Calculated properties

INT3 of Si-O bond cleavage in the Si(OH)2F-OSi(OH)3 cluster model of SiO2 by HF in aqueous solution, 1 further explicit water, etchant at 1 mol/L, associative path; at this point: adduct by B3LYP-D4/C-PCM → Si-O distance (bond to the leaving group) 1.963 Å